Computed values

BaCu4As2 (space group Cmmm), +2.4% biaxial strain in (100), no Poisson relaxation | HSE06 hybrid DFT (remark: doubtful) | ΔE vs. the undeformed cell: 9.860 meV/atom
Sc5C3N (space group P63mc), strained +1.5% in shear between [0001] and [1-100] | MACE-MPA-0 (machine-learned potential) | ΔE vs. the undeformed cell: 0.756 meV/atom | shear component of the stress tensor: 1.066 GPa
Ga2Se2Te (space group I41md), uniaxial [001] strain of +0.5% | AM05 | ΔE vs. the undeformed cell: 0.039 meV/atom | uniaxial stress (tension positive): 0.179 GPa
MgCdHg3S5 (space group R3m), -1.5% biaxial strain in the (10-10) plane | DFT (PBEsol) | ΔE vs. the undeformed cell: 2.637 meV/atom | average in-plane stress (σxx + σyy)/2 (tensile > 0): -1.130 GPa
RbK2NaBr4 (space group P2/m), ε_biax = +3% in the (001) plane | MACE-MPA-0 (machine-learned potential) | ΔE vs. the undeformed cell: 3.895 meV/atom | average in-plane stress (σxx + σyy)/2 (tensile > 0): 0.528 GPa
MgZn2O3 (space group P3m1), ε_biax = +3% in the (0001) plane | DFT (PBEsol) | ΔE vs. the undeformed cell: 14.90 meV/atom | average in-plane stress (σxx + σyy)/2 (tensile > 0): 7.160 GPa
Rb3TeF (space group Pm-3m), ε_biax = +2% in the (001) plane | DFT-LDA | ΔE vs. the undeformed cell: 3.911 meV/atom | average in-plane stress (σxx + σyy)/2 (tensile > 0): 1.030 GPa
Rb2KTeH (space group P4/mmm), uniaxial [100] strain of +3% | SevenNet-l3i5 (machine-learned potential) | ΔE vs. the undeformed cell: 2.377 meV/atom | uniaxial stress (tension positive): 0.709 GPa